Computed values

| Crystal | Symmetry | System | Method | Largest local d moment surviving at long times in the paramagnet [μB] | Largest unscreened (instantaneous) d-shell local moment [μB] | Effective mass enhancement |
|---|---|---|---|---|---|---|
| TiTa5 | P21/m | (001) surface, 16.0 Å film | PBEsol+DMFT | 0.246 | 1.622 | 1.050 |